Y3Ni2CuAl3 (P-62m), (10-10) surface, 12.1 Å film by vdW-DF3-opt2 => DOS within ~0.2 eV of E_F 0.777 states/eV per atom
VFePt2 (Pmmn), (100) surface, 8.6 Å film by DFT-r2SCAN (remark: doubtful) => DOS within ~0.2 eV of E_F 0.609 states/eV per atom, spin polarization ratio near the Fermi energy -47.80 %, largest atomic spin magnetic moment 3.136 μB
RhTa2Zr2 (101) surface (I4/mmm), 6.5 Å film by DFT-r2SCAN => DOS within ~0.2 eV of E_F 0.890 states/eV per atom
Fe2Ni5 (100) surface (C2/c), 10.9 Å film by DFT-HSE06 => DOS within ~0.2 eV of E_F 0.276 states/eV per atom, spin polarization ratio near the Fermi energy -22.23 %, largest atomic spin magnetic moment 3.388 μB